Simulation summary

L12 Al3Zr(111) with 7.8 O atoms per nm², deposited at random and annealed, mean of 2 samples, 116 Å² surface cell
functional: r2SCAN + Boltzmann transport
remark: this method missed its lab check on pure metals; a wider cell would probably scatter more
1 − p, with p the Fuchs specularity parameter (0 for specular reflection): 0.622
resistivity increase due to surface scattering times film thickness, per surface, for thick films: 10.92 μΩ cm nm

low quartz (SiO₂), platinum at the silicon position (Pt_Si), total magnetization (μB): 2 for q = 0, 1 for q = -1
functional: HISS
remark: this method missed its lab check
acceptor level (0/1-) above Ev: 3.78 eV
acceptor level (0/1-) below Ec: 5.19 eV

bare Cu(111), reaction [C2H3O2]* + Ru(dmbd)(CO)3 → [C2H3O2]Ru(dmbd)(CO)2* + CO (Ru(dmbd)(CO)3 = tricarbonyl(2,3-dimethylbutadiene)ruthenium) at a full inhibitor layer of acetic acid (bound by AcOH → C2H3O2* + ½ H2; 6.7 per nm²), less one molecule per cell,, 1.48 nm² cell
functional: r2SCAN+rVV10
remark: an unconfirmed saddle
Bader atomic charge of the O atom taking part in the reaction, at the transition state: -1.25 e
Bader atomic charge of the Ru atom taking part in the reaction, at the transition state: 0.90 e
Bader atomic charge of the C atom taking part in the reaction, at the transition state: 1.08 e

antipolar Pbca HfO₂ co-doped with 3.12% Y on the cation sublattice and 1.56% F on the anion sublattice, zero external stress, random alloy modelled by one Hf₃₁YO₆₃F SQS
functional: LDA
remark: not checked against measurements
shortest cell edge in the pseudocubic setting: 4.959 Å
intermediate pseudocubic lattice parameter: 5.014 Å
largest of the three pseudocubic cell lengths: 5.184 Å

the gas-phase dissociative ionization e⁻ + RhI(CO)3 → RhI(CO)2⁺ + CO + 2 e⁻
functional: B2GP-PLYP-D3(BJ)//ωB97X-D3(BJ)
remark: not checked against measurements
0 K thermochemical threshold energy: 10.56 eV

barium-doped HfO₂, antipolar orthorhombic phase (Pbca), 3.12% of cation sites doped, 1.56% of oxygen sites vacant as compensation, polar-phase (111) in-plane lattice, ε∥ = -3%, this phase in its lowest-energy epitaxial orientation, single quasirandom Hf₃₁BaO₆₃ supercell
functional: r2SCAN+rVV10
average Bader charge of Ba: 1.52 e
average Bader charge of Hf: 2.72 e
average Bader charge of O: -1.36 e

*SiClF → *SiF + *Cl on CoSi₂(111) (Si-terminated)
functional: optB88-vdW//rev-vdW-DF2
remark: the same calculation in rev-vdW-DF2 missed its lab check
activation energy (Ea) relative to the adsorbed reactant state: 0.83 eV

HfO₂ with the monoclinic P21/c structure, In acceptors on 12.5% of the cation sublattice, O-site vacancies (3.12%) providing charge compensation, zero external stress, random alloy modelled by one Hf₂₈In₄O₆₂ SQS
functional: r2SCAN
remark: not checked against measurements
energy above the polar orthorhombic phase (Pca2_1): -54.9 meV per formula unit

polar orthorhombic (Pca21) Hf₀.₅Zr₀.₅O₂ with Ga on 6.25% of the cation sites and compensating vacancies on 1.56% of the O sites, (001)-oriented film at -2% epitaxial strain, biaxial, one Hf₁₅Zr₁₅Ga₂O₆₃ special quasirandom structure, uniform switching through the t-phase
functional: r2SCAN
remark: not checked against measurements
transition-state energy for polarization switching, relative to the initial polar state: 54.4 meV per formula unit
energy difference between the reversed and initial states at fixed dopant positions: 38.5 meV per formula unit
spontaneous polarization Ps (half the switched charge along c): 50.9 μC cm⁻²

a free-standing (011) film of 8 cation layers cut from polar orthorhombic (Pca21) Hf0.5Zr0.5O2, polar axis c, Hf and Zr in alternate planes, with 1 × (NH2⁻ added on the positive face and H⁺ added on the negative face) per 37 Å² cell
functional: LDA on r2SCAN+rVV10 geometries
remark: not checked against measurements; rough, as the bare film leaves this phase
energy of reaction of the pristine film with NH₃, per charge pair formed on its faces (negative if exothermic): -0.697 eV

acidic Ga–P hydrolysis (cluster: Ga(OH)₂(H₂O)-PH₂, model for: GaP, etchant: aq. H₃O⁺), 2 additional explicit water molecules, 1 M etchant, hydrolysis
functional: ωB97M-V/C-PCM//B3LYP-D4
remark: this method missed its lab check; the change with temperature is unreliable; the metal has fewer neighbors than in many solids, so may react far more easily than its film; the metal may hold too few waters; ωB97M-V's barriers on metals are below measured ones
log10 of the per-bond transition state theory rate in s⁻¹ at 80 °C in 1 M etchant: 2.1
log10 of the per-bond transition state theory rate in s⁻¹ at 160 °C in 1 M etchant: 4.0

cubic Al₃Sc [Pm3̄m, cubic], unsupported (111) film with a thickness of 0.71 nm, made, 3 atomic layers thick, top surface covered by an ordered hydrogen overlayer at 3.5 atoms nm⁻², T = 300 K, current ∥ [101̄]
functional: r2SCAN
remark: not checked against measurements; for the clean film: very sensitive to the Fermi level
G_bal/G_bal,clean along the same crystal direction: 1.10